Simulation summary

According to PBEsol, Al1 Cr1 Fe1 W1 [F-43m] (remark: without LO-TO splitting) has a highest zone-center phonon of 355 cm-1.